Calculated properties

AM05 gives hcp Hf (No. 194) an elastic stiffness coefficient c33 of 208 GPa, an elastic stiffness coefficient c44 of 53.4 GPa and an elastic stiffness coefficient c66 of 58.3 GPa. In experiments on it, the C33 is 196.9 GPa (single crystal, 298 K), the C44 is 55.7 GPa (hcp, 298 K) and the C66 is 55.1 GPa (hcp, single crystal, 173 K, contains 4.1 mass% Zr).
vdW-DF2 predicts that Be4B (No. 129) has an elastic stiffness coefficient c33 of 314 GPa, an elastic stiffness coefficient c44 of 172 GPa and an elastic stiffness coefficient c66 of 105 GPa.
r²SCAN gives B1 TaC an elastic stiffness coefficient c33 of 753 GPa, an elastic stiffness coefficient c44 of 191 GPa and an elastic stiffness coefficient c66 of 191 GPa. In experiments on TaC (Fm-3m), the C44 is 190 GPa (B1, single crystal, neutron data).
B3LYP predicts that LiYF4 (No. 88) has an elastic stiffness coefficient c33 of 161 GPa, an elastic stiffness coefficient c44 of 40.6 GPa and an elastic stiffness coefficient c66 of 28.0 GPa. As measured, it has a C33 of 156 GPa (single crystal), a C44 of 40.9 GPa (single crystal) and a C66 of 17.7 GPa (tetragonal, single crystal, 298 K).
vdW-DF3-opt2 predicts that ScAlO3 perovskite (No. 62) has an elastic stiffness coefficient c33 of 389 GPa, an elastic stiffness coefficient c44 of 119 GPa and an elastic stiffness coefficient c66 of 158 GPa.
DFT-LDA predicts that BaMn2P2 (I4/mmm) has an elastic stiffness coefficient c33 of 117 GPa, an elastic stiffness coefficient c44 of 60.7 GPa and an elastic stiffness coefficient c66 of 78.3 GPa.
vdW-DF-cx predicts that CoCO3 (No. 167) has an elastic stiffness coefficient c33 of 158 GPa, an elastic stiffness coefficient c44 of 52.9 GPa and an elastic stiffness coefficient c66 of 69.0 GPa.
PBE+D3 gives hcp Co an elastic stiffness coefficient c33 of 450 GPa, an elastic stiffness coefficient c44 of 108 GPa and an elastic stiffness coefficient c66 of 106 GPa. When it is measured, the C33 is 358.5 GPa (hcp, single crystal), the C44 is 75.33 GPa (α (hcp), single crystal, 298 K, adiabatic) and the C66 is 71 GPa (hexagonal, single crystal).